Calculated properties

Cl3H5O2 (No. 10); r2SCAN+D4; net moment: 0.00 μB per atom
CoFe4Ir3 (No. 229); r²SCAN; energy of formation: -0.17 eV per atom